compound & space group & system & functional & remark & result & observed \\
\hline
Ni2YLaC4 & Pmm2 & - & DFT (PBE) & - & DOS within ~0.4 eV of EF 0.375 states/eV per atom & - \\
Al3In3P3Sb2As (10-10) surface & P31m & film thickness 12.6 Å & DFT-LDA & - & EA 4.20 eV & - \\
TaLuO4 & Cmmm & - & DFT (PBEsol) & - & calculated band-gap energy 2.66 eV & - \\
ordered InP0.25As0.75 & R3m & neutral In monovacancy (V_In) (site 4 of 4), 32-site supercell & revTPSS & - & calculated energy of the lowest unoccupied state relative to the highest occupied state 0.000 eV & - \\
WTa & Cmmm & - & PW91 & - & DOS within ~0.2 eV of EF 0.750 states/eV per atom; average Fermi velocity 6.388 10⁵ m/s & - \\
IrCo3 & P63/mmc & - & DFT (PBEsol) & - & magnetization M 1.22 μ_B/atom & - \\
GaTlSe2 (100) surface & I4/mcm & film thickness 15.6 Å & HSE06@PBE & - & calculated minimum direct energy gap 0.958 eV & - \\
HfSiC2 & P3m1 & In incorporated on the Si sublattice (In_Si) (site 3 of 3), substitution level 1/9 & DFT (PBEsol) & doubtful: the moment doesn't fit the electron count, so bands are partly filled on this k-mesh & net spin magnetization integrated over the cell 0.585 Bohr magnetons; largest atomic spin magnetic moment 0.051 Bohr magnetons & - \\
TiO2 & - & (101) film, t ≈ 10 Å, outermost O atoms replaced with S & DFT (PBE) & - & VBM depth below vacuum 7.21 eV & - \\
Sn3HfSe8 & - & sheet & HSE06@PBE & - & calculated band-gap energy 0.91 eV & - \\
NiPdGe2 (100) surface & Pmn21 & film thickness 3.5 Å & PET-OMat-S (machine-learned potential) & - & specific surface energy 0.93 J/m² & - \\
W4GaS8 & F-43m & (001) surface, 9.8 Å film & DFT (PBE) & - & WF 4.62 eV & - \\
WTiIr2O8 & Immm & (001) surface, 9.8 Å film & DFT (r2SCAN) & - & WF 5.30 eV & - \\
Sn3VO8 & Immm & - & DFT (PBE) & - & ρ 6.176 g/cm^3; average nearest-neighbor distance ⟨dNN⟩ 2.004 Å; lattice parameter a 6.377 Å; lattice parameter b 6.714 Å; unit cell dimension c 6.720 Å; average distance from V to its 6 nearest neighbors 1.972 Å & - \\
ordered Hg0.5Zn0.5S (11-20) surface & P3m1 & film thickness 3.9 Å & SevenNet-0 (machine-learned potential) & - & specific surface energy 0.14 J/m² & - \\
BiRb3 (0001) surface & P63/mmc & film thickness 5.8 Å & revPBE+D3(BJ) & - & VBM depth below vacuum 2.03 eV & - \\
CuAg (110) surface & P4/nmm & film thickness 5.9 Å & DFT-LDA & doubtful: the k-mesh, or the interpolation on it, may be too coarse & WF 4.93 eV & - \\
ordered Ga0.2Al0.8As (100) surface & Imm2 & film thickness 6.0 Å & PBE+D3 & doubtful: the cell isn't fully relaxed & VBM depth below vacuum 5.14 eV & - \\
WNbTe4 & P-6m2 & neutral Te monovacancy (V_Te) (next to 3 W), 24-atom host supercell, chemical potentials taken from the elemental phases & rev-vdW-DF2 & - & defect formation enthalpy ΔHf 3.18 eV & - \\
ordered Ta0.5Nb0.5P & Cm & neutral Ta monovacancy (V_Ta) (site 1 of 3), 36-site supercell & DFT (r2SCAN) & - & average outward displacement of the defect's nearest neighbors -0.015 Å; maximum atomic displacement in the host lattice 0.073 Å & - \\
PdSeS & P213 & - & SevenNet-0 (machine-learned potential) & doubtful: the cell and its end members may not have kept one structure & ΔH_mix relative to PdSe2 (Pa-3) and PdS2 (Pa-3) 4.523 meV per atom & - \\
VWS4 & Amm2 & at a (10-10) biaxial strain of -3% & hybrid DFT (HSE06) & - & largest atomic spin magnetic moment 0.933 Bohr magnetons & - \\
AlGa3In2As3P3 & Cm & - & hybrid DFT (HSE06) & doubtful: it includes the strain energy of another functional's geometry & ΔH_mix relative to In2Ga3AlP6 (Cm) and In2Ga3AlAs6 (Cm) 7.045 meV per atom & - \\
L10 FeNi (101) surface & - & film thickness 8.2 Å & DFT (PBEsol) & - & magnetization M 1.72 μ_B/atom & - \\
W2Nb (001) surface & I4/mmm & film thickness 14.5 Å & DFT (PBE) & - & specific surface energy 4.30 J/m² & - \\
Sn4SiGe5 & Imm2 & Sb substituting for Sn (site 2 of 4), 12.5% Sb & DFT (PBE) & - & DOS within ~0.4 eV of EF 0.187 states/eV per atom & - \\
Al2O3 & R3m & (11-20) surface, 9.1 Å film & DFT (PBEsol) & - & EA 3.39 eV & Al2O3 (amorphous): electron affinity = 3 eV \\
Ti2PbSrO6 & Pmm2 & neutral Ti monovacancy (V_Ti), 30-site supercell & SCAN & - & net spin magnetization integrated over the cell 2 Bohr magnetons; largest atomic spin magnetic moment 0.504 Bohr magnetons & - \\
ZnSiBi2 (11-20) surface & R3m & film thickness 9.0 Å & r2SCAN+SOC & doubtful & DOS within ~0.2 eV of EF 0.211 states/eV per atom & - \\
Al2CS & R3m & (11-20) surface, 10.2 Å film & DFT (PBEsol) & - & WF 4.06 eV & - \\
anatase-type ZrO2 (001) surface & I41/amd & film thickness 13.5 Å & MACE-MPA-0 (machine-learned potential) & - & specific surface energy 1.08 J/m² & ZrO2 (monoclinic, P21/c): mean surface energy = 2.9 J/m² (surface enthalpy, hydrated surface, averaged over facets, calorimetry on nanoparticles) \\
ordered Ta0.5Nb0.5Ru (110) surface & P4/mmm & film thickness 6.5 Å & DFT (PBE) & - & DOS within ~0.2 eV of EF 0.917 states/eV per atom & - \\